Calculated properties

According to LDA, Ga2In3P3As2 (space group Imm2, orthorhombic) (+2% biaxial strain in the (001) plane) has a calculated direct band gap of 0.340 eV.
At the PBEsol level, HgPAs (space group R3m, rhombohedral) (remark: doubtful: the gap is so narrow that the bands may be crossed or inverted) shows a calculated direct band gap of 1.144 eV.
At the HSE06 level, cadmium cyanamide (space group R-3m, rhombohedral) (+1.5% shear strain between [0001] and [11-20]) shows a calculated direct band gap of 3.674 eV, a total energy per atom referenced to zero strain of 0.140 meV/atom and a shear stress τ of 0.208 GPa.
According to MN15-L, ScIn3GaN5 (space group R3m) has a calculated direct band gap of 0.513 eV.
At the HSE06 level, Ag2NaRbSe2 (space group P-3m1, trigonal) shows a calculated direct band gap of 0.945 eV.
According to DSH+SOC, Cd4BeS2Se3 (space group R3m, rhombohedral) has a calculated direct band gap of 1.940 eV.
According to LDA, NbGaBa2O6 (space group Fm-3m, cubic) has a calculated direct band gap of 3.502 eV.
At the HSE06 level, SnIn2Te5 (space group P1, triclinic) shows a calculated direct band gap of 1.350 eV.
At the HSE06 level, Cd3SrS4 (space group P4/mmm, tetragonal) (on the lattice of SrCa3S4) shows a calculated direct band gap of 1.349 eV.
At the HSE06 level, Li2Be2PBi (space group P4mm, tetragonal) shows a calculated direct band gap of 1.143 eV.
According to LDA, Mg3PBrI2 (space group Pm, monoclinic) has a calculated direct band gap of 1.960 eV.
At the TPSSh level, MgAg2TiSe4 (space group I-4) (+1.5% shear strain between [110] and [001]) shows a calculated direct band gap of 2.149 eV.